First-principles data

At the r²SCAN level, Pd$_{3}$S$_{4}$ (space group Fd-3m) shows a net magnetization of 0.00 μB per atom.
At the vdW-DF3-opt2 level, hafnium pentatelluride (HfTe$_{5}$) (space group Cmcm) shows a net magnetization of 0.00 μB per atom.
At the r²SCAN+U level, VFeCa$_{30}$O$_{32}$ (space group P4/mmm) (remark: the magnetic order is undecided) shows a net magnetization of 0.11 μB per atom.
At the r²SCAN+U level, CrK$_{2}$OF$_{5}$ (space group Cmcm) (remark: the magnetic order is undecided) shows a net magnetization of 0.00 μB per atom.
At the HSE level, Bi$_{2}$NdO$_{4}$Cl (space group P4/mmm) (remark: 4f moments left out) shows a net magnetization of 0.00 μB per atom.
At the r²SCAN level, Li3Zn2SbO6 (space group C2/m) shows a net magnetization of 0.00 μB per atom.
At the r²SCAN+U level, V$_{3}$GaO$_{8}$ (space group Cm) (remark: the magnetic order is undecided) shows a net magnetization of 0.17 μB per atom.
At the r²SCAN level, HoFeC2 (space group Amm2) (remark: 4f moments left out) shows a net magnetization of 0.00 μB per atom.
At the r²SCAN+rVV10 level, InGaAsP (space group R3m) shows a net magnetization of 0.00 μB per atom.
According to r²SCAN, ScNi2Ge (space group Pnma) has a net magnetization of 0.00 μB per atom.
At the r²SCAN level, AlBaGe (space group P-6m2) shows a net magnetization of 0.00 μB per atom.
At the r²SCAN level, V$_{3}$C (space group P6$_{3}$22) shows a net magnetization of 0.00 μB per atom.
According to r²SCAN, Sn$_{3}$Hg$_{2}$Ac$_{2}$ (space group C2/m) has a net magnetization of 0.00 μB per atom.
According to r²SCAN, Y2Ir3Al (space group R-3m) has a net magnetization of 0.00 μB per atom.
At the HSE level, aluminium tetraoxycarbide (Al$_{4}$CO$_{4}$) (space group Cmc2$_{1}$) shows a net magnetization of 0.00 μB per atom.
At the r²SCAN level, thiospinel CoNi$_{2}$S$_{4}$ (space group Fd-3m) shows a net magnetization of 0.10 μB per atom.